Computed values

HSE06 hybrid DFT run on Li3LaAs2 [P-3m1], (01-12) surface, ending in As over Li, from the bulk band edges finished: electron affinity = 3.40 eV
HSE06 hybrid DFT run on Ag2ScGaSe4 [I-4], (1 0 1)-oriented surface, outermost layer Se, subsurface Ga, from the bulk band edges finished: electron affinity = 4.16 eV
r2SCAN meta-GGA run on BaAgSF [P4/nmm], (100) surface, ending in BaAgSF over BaAgSF, from the bulk band edges finished: electron affinity = 2.39 eV
r2SCAN meta-GGA run on Zn2TiO4 [Imma], (0 0 1)-oriented surface, outermost layer Zn, subsurface 2 O, from the bulk band edges finished: electron affinity = 4.21 eV
r2SCAN meta-GGA run on Ba3IrO6 [C2/m], (1 1 -1)-oriented surface, outermost layer O, subsurface BaIrO2, from the bulk band edges finished: electron affinity = 2.99 eV
r2SCAN meta-GGA run on CsPb(CO3)F [P-6m2], (10-10)-oriented surface, outermost layer Cs, subsurface 2 O, from the bulk band edges finished: electron affinity = -0.36 eV
r2SCAN meta-GGA run on ZnAlPSe [R3m], (01-18) surface, ending in ZnAlPSe over ZnAlPSe, from the bulk band edges finished: electron affinity = 3.59 eV
r²SCAN+U run on MgFeSi2O6 [C2/c], (1 1 0)-oriented surface, outermost layer O, subsurface Fe, from the bulk band edges finished: electron affinity = 2.88 eV
r2SCAN meta-GGA run on Ba4ZrO6 [R-3c], (01-12)-oriented surface, outermost layer O, subsurface 2 Ba, from the bulk band edges finished: electron affinity = -0.71 eV
r2SCAN meta-GGA run on BaCu3InS4 [Ama2], (100) surface, ending in half a plane of Ba over S, from the bulk band edges finished: electron affinity = 2.11 eV
HSE06 hybrid DFT run on Sr3ZnTa2O9 [P-3m1], (10-11)-oriented surface, outermost layer half a plane of ZnO2, subsurface SrO, from the bulk band edges finished: electron affinity = 1.76 eV
HSE06 hybrid DFT run on Ag5(PO4)Te [P4/nmm], (1 0 1)-oriented surface, outermost layer 2 O, subsurface O, from the bulk band edges finished: electron affinity = 4.41 eV
r2SCAN meta-GGA run on Mg3Ta6O11 [P-3m1], (01-11) surface, ending in half a plane of Mg over Ta, from the bulk band edges finished: electron affinity = 1.92 eV
HSE06 hybrid DFT run on K4(H6TeO6)(P4O12)·2H2O [C2/c], (11-2) surface, ending in H (out of H2O3) over O (out of K2HO2), O, H, K2HO (out of K2HO2), KO2P, HO3 (out of H2O3) and P, from the bulk band edges finished: electron affinity = 1.85 eV
r2SCAN meta-GGA run on FeSi64 [P-43m], (1 0 0)-oriented surface, outermost layer 8 Si, subsurface FeSi8, from the bulk band edges finished: electron affinity = 4.38 eV
r2SCAN meta-GGA run on Cu2MgSiSe4 [I-42m], (103) surface, ending in Se over Si, from the bulk band edges finished: electron affinity = 3.98 eV
r2SCAN meta-GGA run on SrZr(PO4)2 [P-1], (0 0 1)-oriented surface, outermost layer 2 O, subsurface P, from the bulk band edges finished: electron affinity = 3.50 eV
HSE06 hybrid DFT run on Cs3Cr2Cl9 [P6_3/mmc], (10-11)-oriented surface, outermost layer Cl, subsurface Cs, from the bulk band edges finished: electron affinity = 3.22 eV
r2SCAN meta-GGA run on β-NaFeO2-type CdGeN2, (1 1 0)-oriented surface, outermost layer CdN, subsurface Cd, from the bulk band edges finished: electron affinity = 3.99 eV
r2SCAN meta-GGA run on Cr2P5O16 [P2/c], (1 0 0)-oriented surface, outermost layer half a plane of O, subsurface half a plane of O and O, from the bulk band edges finished: electron affinity = 7.92 eV
HSE06 hybrid DFT run on ordered ZnTe0.8S0.2 [Imm2], (0 1 0)-oriented surface, outermost layer Te, subsurface Zn and Zn, from the bulk band edges finished: electron affinity = 3.54 eV
HSE06 hybrid DFT run on AgCuCdSiS4 [I-4], (1 1 2)-oriented surface, outermost layer S, subsurface 2 S, from the bulk band edges finished: electron affinity = 4.42 eV
HSE06 hybrid DFT run on spinel Tm2MgSe4, (1 0 0)-oriented surface, outermost layer half a plane of Mg, subsurface Tm2Se4, from the bulk band edges (remark: 4f levels left out) finished: electron affinity = 3.72 eV
HSE06 hybrid DFT run on La3ZnAlS7 [P6_3], (0001)-oriented surface, outermost layer Al, subsurface 3 S (out of 4 S) and Zn, from the bulk band edges finished: electron affinity = 3.32 eV
r2SCAN meta-GGA run on pyroxene-type BiGaO3, (0 1 2)-oriented surface, outermost layer 2 O, subsurface BiGa, from the bulk band edges finished: electron affinity = 4.08 eV
r2SCAN meta-GGA run on Sr3GaRhO6 [R-3c], (01-12) surface, ending in half a plane of SrGa over O, from the bulk band edges finished: electron affinity = 0.87 eV
r²SCAN+rVV10 run on NpOI [P4/nmm], (0 0 1)-oriented surface, outermost layer I, subsurface Np, from the bulk band edges finished: electron affinity = 3.14 eV
HSE06 hybrid DFT run on LaYS3 [P2_1/m], (1 0 -1)-oriented surface, outermost layer S (out of LaS), subsurface S, Y, La (out of LaS) and S, from the bulk band edges finished: electron affinity = 4.96 eV
r2SCAN meta-GGA run on ZnSnAsP [I212121], (011) surface, ending in half a plane of As over Zn, from the bulk band edges finished: electron affinity = 3.92 eV
HSE06 hybrid DFT run on In2S3 [I4_1/amd], (1 1 0)-oriented surface, outermost layer half a plane of In, subsurface In3S6, from the bulk band edges finished: electron affinity = 4.97 eV
r2SCAN meta-GGA run on ordered Ba0.75Sr0.25F2 [I4/mmm], (1 0 2)-oriented surface, outermost layer Ba3SrF8, subsurface Ba3SrF8, from the bulk band edges finished: electron affinity = -0.13 eV
HSE06 hybrid DFT run on ordered CaSe0.8S0.2 [Immm], (0 1 0)-oriented surface, outermost layer Ca5Se4S, subsurface Ca5Se4S, from the bulk band edges finished: electron affinity = 2.19 eV